Calculations on the band of the O-H stretch of weakly hydrogen-bonded OH bonded to Si (the highest in wavenumber of 3 such; one mode per cell) at the reacting site after the step O-H* + HfI4 → O-HfI3* + HI on hydroxylated α-cristobalite SiO₂(101) (single silanols, 4.9 OH/nm²) (1.6 nm² surface cell) with r2SCAN+rVV10 (remark: such values missed their lab check in r2SCAN+rVV10; the product may have lower forms; rough for a hydrogen-bonded group) yield an anharmonic vibrational frequency in the Morse approximation of 3590 cm-1.